Within HSE06, a C_{i} center in baddeleyite (zirconium oxide) (μ_tot(q = -3) = 1 μB, μ_tot(q = -4) = 0 μB, q = -4 in a metastable atomic configuration) (remark: one charge is never the lowest (negative U); the same atoms are lower as another defect; such energies were too low in their lab check) is found to have a vertical photoionisation energy for electron release from charge state -4 of 2.54 eV.

A Ti_{Y} center in cubic yttrium(III) oxide (Y site, CN = 6 (O), d_avg = 2.28 Å, M = 1 μB (q = +2), 0 μB (q = +1), metastable at q = +1) was studied in r2SCAN (remark: one charge would lose its carrier to a band; the host also self-traps holes; such energies were too low in their lab check), where its optical ionization energy (vertical) for hole detrapping from charge +2 equals 0.79 eV.

Within r2SCAN, Re on Ga's site in beta-Ga2O3 [C2/m] (on the Ga site with 4 O neighbours at a mean 1.84 Å, net spin 0 μB at charge +4 and 1 μB at charge +3, in a metastable form at charge +3) (remark: the host also self-traps holes; such energies were too low in their lab check) is found to have an optical ionization energy (vertical) for hole detrapping from charge +4 of 1.81 eV.

A Tc_{Si} center in α-quartz silicon(IV) oxide [#154] (μ_tot(q = -2) = 3 μB, μ_tot(q = -3) = 4 μB, q = -2 in a metastable atomic configuration) was studied in HSE06 (remark: an unsure charge correction; such energies were too low in their lab check), where its vertical photoionisation energy for electron release from charge state -3 equals 1.97 eV and its vertical photoluminescence energy for hole capture at charge -3 equals 5.85 eV.

A vacancy of O next to interstitial H in monoclinic HfO2 [P21/c] (on the O site with 4 Hf neighbours at a mean 2.20 Å, net spin 0 μB at charge -1 and 1 μB at charge -2) was studied in HISS (remark: such values missed their lab check), where its vertical photoionisation energy for electron release from charge state -2 equals 1.25 eV.

Fe on Ti's site in rutile TiO2 [P42/mnm] (net spin 3 μB at charge +1 and 4 μB at charge 0) was studied in HISS (remark: one charge is never the lowest (negative U); the spin is unsure; depends on the cell's size; the host also self-traps holes; such values missed their lab check), where its optical ionization energy (vertical) for hole detrapping from charge +1 equals 1.82 eV.

Within HISS, La on Hf's site in HfZrO4 [Pc] (net spin 2 μB at charge +1 and 1 μB at charge 0) (remark: the same atoms are lower as another defect; the host also self-traps holes; such values missed their lab check) is found to have an optical ionization energy (vertical) for hole detrapping from charge +1 of 2.54 eV.

Bi on Al's site in alpha-Al2O3 [R-3c] (net spin 0 μB at charge 0 and 1 μB at charge -1) was studied in HISS (remark: such values missed their lab check), where its vertical photoionisation energy for electron release from charge state -1 equals 3.36 eV, its vertical photoluminescence energy for hole capture at charge -1 equals 6.08 eV and its optical ionization energy (vertical) for hole detrapping from charge 0 equals 9.43 eV.